First-principles data

Crystal & Symmetry & Case & Theory & Remark & Result & expt. \\
\hline
8H-zinc sulphide & - & - & DFT-r2SCAN & - & wavenumber of the lowest-lying optical phonon at the Brillouin zone centre (negative if imaginary) 33.97 cm⁻¹; average high-frequency dielectric constant 5.423; polarization-averaged long-wavelength refractive index 2.329; Δn (n$_{e}$ − n$_{o}$) 0.007 & ZnS (phase not stated): electronic permittivity = 5.07 (300 K); ZnS (wurtzite, P63mc): size of the birefringence = 0.004 (single crystal, at 1400 nm); ZnS (zincblende, F-43m): refractive index = 2.25 (at 10600 nm) \\
SbNbSe$_{4}$ & P-6m2 & - & rVV10 & - & wavenumber of the lowest-lying optical phonon at the Brillouin zone centre (negative if imaginary) 10.15 cm⁻¹ & - \\
1T-titanium diselenide & - & -2.4% biaxial strain in the (0001) plane & PBE+D3(BJ) & - & wavenumber of the lowest-lying optical phonon at the Brillouin zone centre (negative if imaginary) 140.6 cm⁻¹ & - \\
SnSi$_{2}$Ge$_{3}$ & Imm2 & -2% uniaxial strain along [010] & SevenNet-l3i5 (machine-learned potential) & - & wavenumber of the lowest-lying optical phonon at the Brillouin zone centre (negative if imaginary) 74.18 cm⁻¹ & - \\
Cu$_{2}$GaAlO$_{4}$ & P-3m1 & - & DFT-PBEsol & - & wavenumber of the lowest-lying optical phonon at the Brillouin zone centre (negative if imaginary) 60.93 cm⁻¹; average high-frequency dielectric constant 5.787; polarization-averaged long-wavelength refractive index 2.406; Δn (n$_{e}$ − n$_{o}$) -0.319 & - \\
aluminum oxide (Al$_{2}$O$_{3}$) & P-4m2 & - & DFT-r2SCAN & - & wavenumber of the lowest-lying optical phonon at the Brillouin zone centre (negative if imaginary) -273.7 cm⁻¹ & - \\
CoCu$_{2}$ & I4/mmm & - & DFT-PBEsol & - & wavenumber of the lowest-lying optical phonon at the Brillouin zone centre (negative if imaginary) 154.6 cm⁻¹ & - \\
wurtzite gallium(III) arsenide & - & +2% biaxial strain in the (10-10) plane & MACE-MPA-0 (machine-learned potential) & - & wavenumber of the lowest-lying optical phonon at the Brillouin zone centre (negative if imaginary) 59.31 cm⁻¹ & - \\
GaAlN$_{2}$ & P-6m2 & - & DFT-r2SCAN & - & wavenumber of the lowest-lying optical phonon at the Brillouin zone centre (negative if imaginary) -303.8 cm⁻¹ & - \\
Ge4C & I-4m2 & - & DFT-r2SCAN & - & wavenumber of the lowest-lying optical phonon at the Brillouin zone centre (negative if imaginary) 66.52 cm⁻¹ & - \\
Mn$_{6}$IrNiN$_{2}$ & P4/mmm & - & DFT-r2SCAN & - & wavenumber of the lowest-lying optical phonon at the Brillouin zone centre (negative if imaginary) -123.7 cm⁻¹ & - \\
B$_{3}$AlP$_{3}$As & P3m1 & - & GFN1-xTB (tight binding) & - & wavenumber of the lowest-lying optical phonon at the Brillouin zone centre (negative if imaginary) 67.54 cm⁻¹ & - \\
CSi$_{3}$ & P-4m2 & - & PET-OMAD-S (machine-learned potential) & - & wavenumber of the lowest-lying optical phonon at the Brillouin zone centre (negative if imaginary) 208.3 cm⁻¹ & - \\
Sc$_{4}$YN$_{5}$ & I4/mmm & - & PET-OMAD-S (machine-learned potential) & - & wavenumber of the lowest-lying optical phonon at the Brillouin zone centre (negative if imaginary) 135.2 cm⁻¹ & - \\
TaW & Cmmm & -3% uniaxial strain along [010] & MACE-MPA-0 (machine-learned potential) & - & wavenumber of the lowest-lying optical phonon at the Brillouin zone centre (negative if imaginary) 125.1 cm⁻¹ & - \\
CuPt-ordered InGaAs$_{2}$ & - & -1.5% biaxial strain in the (0001) plane, other dimensions held & PET-OMAD-S (machine-learned potential) & - & wavenumber of the lowest-lying optical phonon at the Brillouin zone centre (negative if imaginary) 39.89 cm⁻¹ & - \\
In$_{3}$Na$_{5}$O$_{4}$ & Cm & - & MACE-MPA-0 (machine-learned potential) & - & wavenumber of the lowest-lying optical phonon at the Brillouin zone centre (negative if imaginary) -59.67 cm⁻¹ & - \\
KCrAs$_{2}$O$_{7}$ & C2 & - & SevenNet-0 (machine-learned potential) & - & wavenumber of the lowest-lying optical phonon at the Brillouin zone centre (negative if imaginary) 30.30 cm⁻¹ & - \\
indium(I) selenide (In$_{2}$Se) & I4/mmm & - & DFT-PBEsol & - & wavenumber of the lowest-lying optical phonon at the Brillouin zone centre (negative if imaginary) 66.68 cm⁻¹ & - \\
SiGe & P3m1 & at 2 GPa & DFT-PBE & - & wavenumber of the lowest-lying optical phonon at the Brillouin zone centre (negative if imaginary) 55.41 cm⁻¹ & - \\
CoAl$_{3}$ & P4/mmm & +2.4% uniaxial strain along [100] & EAM (force field) & - & wavenumber of the lowest-lying optical phonon at the Brillouin zone centre (negative if imaginary) 129.2 cm⁻¹ & - \\
CrZrN$_{2}$ & P4/mmm & - & DFT-PBE & - & wavenumber of the lowest-lying optical phonon at the Brillouin zone centre (negative if imaginary) 162.5 cm⁻¹ & - \\
Ba$_{4}$ZnCdSn$_{2}$ & R-3m & - & SevenNet-0 (machine-learned potential) & - & wavenumber of the lowest-lying optical phonon at the Brillouin zone centre (negative if imaginary) 25.05 cm⁻¹ & - \\
InGa$_{3}$Se$_{4}$ & P3m1 & - & PBE+D3(BJ) & - & wavenumber of the lowest-lying optical phonon at the Brillouin zone centre (negative if imaginary) 19.90 cm⁻¹ & - \\
Fe5Pd3Pt2 & R-3m & - & MACE-MPA-0 (machine-learned potential) & - & wavenumber of the lowest-lying optical phonon at the Brillouin zone centre (negative if imaginary) 17.28 cm⁻¹ & - \\
InGaSe$_{2}$ & R3m & +1.5% uniaxial strain along [1-100] & r2SCAN+D3(BJ) & - & wavenumber of the lowest-lying optical phonon at the Brillouin zone centre (negative if imaginary) 47.59 cm⁻¹ & - \\
tin antimonide (SnSb) & P4/mmm & +0.75% uniaxial strain along [110] & PET-OMAD-S (machine-learned potential) & - & wavenumber of the lowest-lying optical phonon at the Brillouin zone centre (negative if imaginary) 30.13 cm⁻¹ & - \\
PdSeS & P2$_{1}$/c & - & rVV10 & - & wavenumber of the lowest-lying optical phonon at the Brillouin zone centre (negative if imaginary) 29.51 cm⁻¹ & - \\
MnNbO4 & Cmmm & - & PET-OMat-S (machine-learned potential) & not the ground state & wavenumber of the lowest-lying optical phonon at the Brillouin zone centre (negative if imaginary) -48.58 cm⁻¹ & - \\
PtLiSi & F-43m & +1% biaxial strain in the (001) plane & AM05 & - & wavenumber of the lowest-lying optical phonon at the Brillouin zone centre (negative if imaginary) 258.6 cm⁻¹ & - \\
3R-tungsten disulphide & - & at 1.5 GPa & optB88-vdW & - & wavenumber of the lowest-lying optical phonon at the Brillouin zone centre (negative if imaginary) 289.6 cm⁻¹ & - \\
TiW & Cmmm & -2% biaxial strain in the (001) plane & MACE-MPA-0 (machine-learned potential) & - & wavenumber of the lowest-lying optical phonon at the Brillouin zone centre (negative if imaginary) 139.1 cm⁻¹ & - \\